DFT results

compound & space group & functional & elastic shear modulus [GPa] & E [GPa] \\
\hline
Zn6TcO8 & Fm-3m & r2SCAN & 62 & 164 \\
LuPtAu & P$\bar{6}$2m, no. 189 & r2SCAN & 26 & 74 \\